Simulation summary

Sn2Zn2TeSSe2 (P3m1) (at 4 GPa) was studied in r²SCAN+rVV10, where its atomic volume equals 25 Å3/atom.
Within LDA, HfV (Pm-3m, #221) (tetrahedral spin order) (remark: doubtful) is found to have a total energy difference ΔE relative to the FM-initialised state of -36.16 meV per V atom.